r²SCAN gives Au4Mg2ScCa [R-3m] a calculated band gap with spin-orbit coupling of 0.00 eV.
r²SCAN predicts that Cm2O2Se [P-3m1] has a calculated band gap with spin-orbit coupling of 2.03 eV.